First-principles data

Compound	Case	Functional	Remark	Thermochemical threshold Eth(0 K) [eV]
gas-phase ion-pair formation e⁻ + NbF4(OiPr) → NbF3(OiPr)⁺ + F⁻ + e⁻	-	ωB97M-V//ωB97X-D3(BJ)	not checked against measurements	8.91
the gas-phase dissociative electron attachment e⁻ + BCl2(NiPr2) → BCl(NiPr2) + Cl⁻	-	PBE0-D3(BJ)//ωB97X-D3(BJ)	not checked against measurements	1.44
gas-phase dissociative ionization e⁻ + Cu(OH)(iPr-amd) → Cu(OH) + iPr-amd⁺ (rearranged) + 2 e⁻	iPr-amd: N,N'-diisopropylacetamidinato	ωB97M-V//ωB97X-D3(BJ)	not checked against measurements	8.27
gas-phase dissociative electron attachment e⁻ + PtCl2(cod) → PtCl(cod)⁻ (rearranged) + Cl	cod: 1,5-cyclooctadiene	r²SCAN-D4//ωB97X-D3(BJ)	not checked against measurements	2.07
the gas-phase ion-pair formation e⁻ + WOCl4(thf) → WCl4(thf)⁺ + O⁻ + e⁻	thf: tetrahydrofuran	B2GP-PLYP-D3(BJ)//ωB97X-D3(BJ)	not checked against measurements	12.00
gas-phase dissociative electron attachment e⁻ + InCl3(NHMe2) → InCl3⁻ + HNMe2	-	CCSD(T)//ωB97X-D3(BJ)	not checked against measurements	-0.84
gas-phase dissociative ionization e⁻ + YEt2(NH2) → YEt(NH2)⁺ (rearranged) + C2H5 + 2 e⁻	-	r²SCAN-D4//ωB97X-D3(BJ)	not checked against measurements	7.71
gas-phase dissociative ionization e⁻ + SePhCl → SePh + Cl⁺ + 2 e⁻	-	CCSD(T)//ωB97X-D3(BJ)	not checked against measurements	15.38
the gas-phase dissociative ionization e⁻ + Pt(CO)3(NMe3) → Pt(CO)2(NMe3) + CO⁺ + 2 e⁻	-	B2GP-PLYP-D3(BJ)//ωB97X-D3(BJ)	not checked against measurements	14.80
gas-phase dissociative ionization e⁻ + WCl5(NEt2) → WCl4(NEt2)⁺ + Cl + 2 e⁻	-	PBE0-D3(BJ)//ωB97X-D3(BJ)	not checked against measurements	9.74
gas-phase dissociative electron attachment e⁻ + P(OH)(OiPr)2 → P(OH)(OiPr) + OiPr⁻	-	r²SCAN-D4//ωB97X-D3(BJ)	not checked against measurements	2.10
gas-phase dissociative electron attachment e⁻ + CoCp(CO)(py) → CoCp(CO)⁻ + pyridine	py: pyridine	B2GP-PLYP-D3(BJ)//ωB97X-D3(BJ)	not checked against measurements; a ground state's spin is unsure; spin-contaminated	-0.40
polar dissociation of an isolated Cr(CO)4(NH3) molecule to Cr(CO)4⁻ and NH3⁺ by electron impact	-	PBE0-D3(BJ)//ωB97X-D3(BJ)	not checked against measurements	9.57
the gas-phase dissociative electron attachment e⁻ + Sc(NH2)(OiPr)2 → Sc(NH2)(OiPr) + OiPr⁻	-	B2GP-PLYP-D3(BJ)//ωB97X-D3(BJ)	not checked against measurements	3.40
gas-phase ion-pair formation e⁻ + ZrCl3(dmae) → ZrCl2(dmae)⁺ + Cl⁻ + e⁻	dmae: 2-dimethylaminoethoxo	PBE0-D3(BJ)//ωB97X-D3(BJ)	not checked against measurements	7.02
the gas-phase dissociative ionization e⁻ + NbF4(OiPr) → NbF3(OiPr)⁺ + F + 2 e⁻	-	ωB97M-V//ωB97X-D3(BJ)	not checked against measurements	12.25
gas-phase dissociative ionization e⁻ + Mn(EtCp)(OH) → Mn(OH)⁺ + EtCp + 2 e⁻	-	ωB97M-V//ωB97X-D3(BJ)	not checked against measurements	10.64
gas-phase dissociative electron attachment e⁻ + GaMe(OtBu) → GaMe + OtBu⁻	-	CCSD(T)//ωB97X-D3(BJ)	not checked against measurements	0.58
gas-phase dissociative electron attachment e⁻ + MgCp(OSiMe3) → Mg(OSiMe3) + Cp⁻	-	ωB97M-V//ωB97X-D3(BJ)	not checked against measurements	1.83
the gas-phase dissociative electron attachment e⁻ + Y(OH)(OEt)2 → Y(OEt)2⁻ + OH	-	ωB97M-V//ωB97X-D3(BJ)	not checked against measurements	4.52
gas-phase dissociative ionization e⁻ + GaPhCl2 → GaCl2⁺ + Ph + 2 e⁻	-	CCSD(T)//ωB97X-D3(BJ)	not checked against measurements	11.91
the gas-phase dissociative ionization e⁻ + SiCl2(NEt2) → SiCl2 + NEt2⁺ (rearranged) + 2 e⁻	-	CCSD(T)//ωB97X-D3(BJ)	not checked against measurements	7.40
gas-phase dissociative ionization e⁻ + NbCl5(OMe2) → NbCl4(OMe2)⁺ + Cl + 2 e⁻	-	B2GP-PLYP-D3(BJ)//ωB97X-D3(BJ)	not checked against measurements	10.13
gas-phase DEA channel BCl3(thf) + e⁻ → BCl3⁻ + THF	thf: tetrahydrofuran	CCSD(T)//ωB97X-D3(BJ)	not checked against measurements	0.30
dissociative ionization of gaseous Nb(CMe3)Cl4 by electron impact, giving neutral NbCl4, the tert-butyl cation and 2 outgoing electrons	-	B2GP-PLYP-D3(BJ)//ωB97X-D3(BJ)	not checked against measurements	8.11
the gas-phase ion-pair formation e⁻ + NbCl5(OMe2) → NbCl5⁻ + Me2O⁺ + e⁻	-	ωB97M-V//ωB97X-D3(BJ)	not checked against measurements	7.11
gas-phase dissociative ionization e⁻ + Te(OiPr)2 → Te(OiPr) + OiPr⁺ (rearranged) + 2 e⁻	-	r²SCAN-D4//ωB97X-D3(BJ)	not checked against measurements	7.96
neutral loss of NiPr2 on electron ionization of gaseous MgH(NiPr2) (products: MgH⁺ + NiPr2 + 2 e⁻)	-	ωB97M-V//ωB97X-D3(BJ)	not checked against measurements	10.00
gas-phase dissociative electron attachment e⁻ + LaH(iPr)2 → La(iPr)2⁻ + H	-	PBE0-D3(BJ)//ωB97X-D3(BJ)	not checked against measurements	2.43
gas-phase dissociative electron attachment e⁻ + CrCp(OH) → CrCp + OH⁻	-	PBE0-D3(BJ)//ωB97X-D3(BJ)	not checked against measurements	2.80
the gas-phase dissociative electron attachment e⁻ + GeH3(hmds) → GeH2(hmds) + H⁻	hmds: bis(trimethylsilyl)amido	r²SCAN-D4//ωB97X-D3(BJ)	not checked against measurements	2.64
gas-phase dissociative ionization e⁻ + BCl(NMe2)2 → B(NMe2)2⁺ + Cl + 2 e⁻	-	CCSD(T)//ωB97X-D3(BJ)	not checked against measurements	10.14